DFT results

crystal & system & functional & remark & alloy formation energy referenced to the corresponding HfSnS4 and HfSnSe4 sheets [meV/atom] \\
\hline
HfSnSe2S2 & 2D form & LAK & doubtful: it includes the strain energy of another functional's geometry & 3.730 \\